Calculated properties

RuRh4Ni5 (space group P3m1); AM05 (remark: doubtful: it includes the strain energy of another functional's geometry); E_form: 0.1 eV/atom
Fe6IrSi (space group R-3m), lattice fixed to that of Fe6IrGa; PBEsol; magnetic moment per atom: 1.8 μ_B/atom
Ti4CoAg (space group P4/mmm); LDA; DOS within ~0.2 eV of E_F: 0.759 states/eV per atom; maximum atom-resolved spin moment: 0.000 μ_B
MoMnGaC (space group P-3m1); HSE06 (remark: doubtful); E_form: 0.0 eV/atom
Zr4Te3Se5 (space group Pm); PBEsol; average volume per atom: 26 A^3/atom
Ti2Rh2CoCuAl2 (space group P-4m2); PET-OMat-S (machine-learned potential); E_form: -0.7 eV/atom
Zr2MnPt9 (space group P4/mmm); HSE06; calculated energy gap: 0.0 eV
LiCoFeO3 (space group C2); r2SCAN; E_form: -1.6 eV/atom
K5AgO2Se (space group P4/mmm), -1% uniaxial strain along [001]; r2SCAN; average volume per atom: 28 A^3/atom
Fe2Co2Cu5Au3 (space group Cm), on the lattice of Fe2Co2Ni5Au3; PBEsol; calculated energy gap: 0.0 eV
CaRhAs (space group P42/mmc); HSE06; calculated energy gap: 0.0 eV
AuCu4 (space group I4/mmm); PET-MAD-S 1.6 (machine-learned potential); average volume per atom: 13 A^3/atom